{"formula": "PtZnGa", "sg": "Pnma, #62", "xc": "r2SCAN", "bulk modulus [GPa]": 138}
{"formula": "Fe7GaN2", "sg": "Fm-3m, #225", "xc": "PBEsol+DMFT at 600 K with a fixed double counting, paramagnetic", "paramagnet's gap by DMFT [eV]": 0.0, "largest instantaneous local moment along one axis by DMFT [μB]": 2.90, "paramagnet's largest lasting local moment along one axis by DMFT [μB]": 2.7}
{"formula": "SrNi2Si2", "sg": "I4/mmm, #139", "xc": "r2SCAN", "density [g/cm³]": 5.19, "energy above competing phases [meV/atom]": 23, "cohesive energy [eV/atom]": 4.65, "states at Fermi level [per eV per atom]": 0.57}
{"formula": "Ca3Cu7Al2", "sg": "R-3m", "xc": "r2SCAN", "formation energy [eV per atom]": -0.19}
{"formula": "SmAu4Tl2", "sg": "I4/mmm, #139", "xc": "r2SCAN", "formation energy [eV per atom]": -0.25}
{"formula": "elpasolite cesium sodium yttrium fluoride", "xc": "HSE06", "calculated band gap [eV]": 9.30}
{"formula": "Ca2YF7", "sg": "Immm, #71", "xc": "r2SCAN", "bulk modulus [GPa]": 104}
{"formula": "GdRhPd5Bi", "sg": "P4/mmm, #123", "xc": "r2SCAN", "bulk modulus [GPa]": 147}
{"formula": "LaAu3O6", "sg": "P-3m1, #164", "xc": "HSE06", "calculated band gap [eV]": 3.03}
{"formula": "Li5Cu3O6(O2)2", "sg": "C2/m, #12", "xc": "PBE", "formation energy [eV per atom]": -1.03}
{"formula": "Mn2Fe2Co3Ni", "sg": "P4/mmm, #123", "xc": "r2SCAN", "energy given off on taking up F2 [eV per molecule]": 8.16, "mass that the first step takes up as F2 [%]": 11.1}
{"formula": "RbCoMn3O8", "sg": "Cm", "xc": "r2SCAN+rVV10", "bulk modulus [GPa]": 169}